First-principles data

Compound & Symmetry & Method & Remark & Result \\
\hline
RbKCl$_{2}$F$_{2}$ & Cmcm, No. 63 & PBEsol & - & arithmetic mean of the Voigt and Reuss shear moduli 8.66 GPa; Hill Young's modulus E$_{H}$ 23.02 GPa; maximum zone-centre vibrational frequency of the computational cell 430.5 cm-1; alloy formation enthalpy from the I4/mmm parent compounds RbClF and KClF 4.960 meV/atom; Poisson's ratio (Voigt–Reuss–Hill average) 0.329; longitudinal sound speed in the polycrystalline material 3.481 km/s \\
VFe2Ga & Fm-3m & PET-OMAD-S (machine-learned potential) & - & arithmetic mean of the Voigt and Reuss shear moduli 118.1 GPa; Hill Young's modulus E$_{H}$ 302.5 GPa; elastic constant C$_{11}$ 363.4 GPa; elastic constant C$_{12}$ 163.4 GPa; elastic constant C$_{44}$ 131.9 GPa; Poisson's ratio (Voigt–Reuss–Hill average) 0.281 \\
CsFeF6 & R-3m & MACE-MPA-0 (machine-learned potential) & doubtful: it relaxed to a cell whose proportions differ from the given one's by over 8% & arithmetic mean of the Voigt and Reuss shear moduli 10.19 GPa; Hill Young's modulus E$_{H}$ 25.74 GPa; elastic constant C$_{11}$ 37.47 GPa; elastic constant C$_{12}$ 20.46 GPa; elastic constant C$_{13}$ 7.01 GPa; elastic constant C$_{33}$ 26.38 GPa \\
Rb$_{3}$Li$_{2}$I$_{5}$ & Immm, No. 71 & SevenNet-l3i5+D3(BJ) (machine-learned potential) & - & arithmetic mean of the Voigt and Reuss shear moduli 7.29 GPa; Hill Young's modulus E$_{H}$ 18.93 GPa; Poisson's ratio (Voigt–Reuss–Hill average) 0.298; longitudinal sound speed in the polycrystalline material 2.503 km/s; transverse elastic wave velocity in the polycrystal 1.342 km/s; Debye temperature (elastic) 133.8 K \\